Simulation summary

We ran DD-PBE0 on HSE06 geometries on the Al–Mg complex (Al<sub>Si</sub>–Mg<sub>Si</sub>) in 4H-silicon carbide (4H polytype, charge -1, spin 1, on the hexagonal site of Si and the quasi-cubic site of Si, about Cs symmetry, nucleus: C with 3 Si at 1.82 to 1.84 Å and 1 Mg at 2.08 Å, 3.4 Å from the atom with the most spin, mean of 2 alike) and found that its isotropic ¹³C hyperfine coupling constant is 5.83 MHz, its dipolar part of the ¹³C hyperfine interaction, (A∥ − A<sub>iso</sub>)/2 is 5.45 MHz and its local spin population from Voronoi analysis is 0.117 electrons.
When a substitutional Ti atom in cubic diamond (carbon) (charge +1, spin 1/2, about C1 symmetry, nucleus: C with 4 C at 1.52 to 1.55 Å, 3.91 Å from the atom with the most spin) is calculated with DD-PBE0 on HSE06 geometries, the isotropic ¹³C hyperfine coupling constant is 3.89 MHz, the dipolar part of the ¹³C hyperfine interaction, (A∥ − A<sub>iso</sub>)/2 is 2.77 MHz and the local spin population from Voronoi analysis is 0.017 electrons.